derived from a search for surface states (r2SCAN) run on Zn3MoN4 (Pmn2_1, No. 31) (remark: may differ on a face or cut of like energy) finished: share of the crystal's semilocal gap that the face keeps = 91 %
r2SCAN+rVV10 run on AuGeTe (Pca2_1, No. 29) finished: density = 9.49 g/cm³, energy above competing phases = 24 meV/atom, cohesive energy = 3.49 eV/atom, states at Fermi level = 0.47 per eV per atom
an optimally tuned hybrid (PBE-based, with a spin-orbit correction) run on orthorhombic strontium uranate finished: computed excess of the least direct gap over the band gap, by the optimally tuned hybrid = 0.00 eV
PET-MAD run on Cr3B2(201) surface (P4/mbm, No. 127) finished: adsorption energy of whole N2 by a learned potential, which relaxed the structures = -0.65 eV
r²SCAN run on CaTi2Ir2 (I4/mmm) finished: shear modulus = 34 GPa, Young's modulus = 94 GPa
r2SCAN+rVV10 run on CdUF6 (Fm-3m, No. 225) finished: energy of formation = -3.3 eV/atom
r²SCAN run on Sc2SbP (P63/mmc) finished: bulk modulus = 85 GPa
r²SCAN run on PrScS3 (Pnma, No. 62) finished: volume = 23 Å³/atom
r²SCAN run on Ni5Ge3(111) surface (C2/c, No. 15), spin-unpolarized finished: work function = 4.8 eV
GGA-PBEsol run on Hf2Al (I4/mcm, No. 140) finished: net moment = 0.0 μB/atom
a hydrogen-like model (on r2SCAN's band mass) run on YTa3N6 (P2_1/m, No. 11), interstitial Mg (remark: a hydrogen-like estimate) finished: defect's donor level, below the conduction-band bottom = 0.00 eV, defect's deepest level, from the nearer band edge = 0.00 eV
r²SCAN run on Ti3W2Re3(001) surface (Immm, No. 71) (remark: on the first side of (001), O next to Re and Ti, H to Ti) finished: barrier to splitting adsorbed H2O in r2SCAN = 0.16 eV, transition-state energy for splitting H2O in r2SCAN = -0.482 eV